Computed values

Calculations on orthorhombic Ta3MoAu2 (space group Amm2, No. 38) with rSCAN (remark: doubtful: it includes the strain energy of another functional's geometry) yield a mixing energy relative to Ta2Au and Mo2Au in the Fmmm structure of -38.31 meV per atom.